DFT results

## tetragonal tungsten bronze K₂LaNb₅O₁₅ (P4/mbm), -3.6% biaxial strain in (001), no Poisson relaxation
AM05 results
hole effective mass (harmonic mean over directions): 2.609 mₑ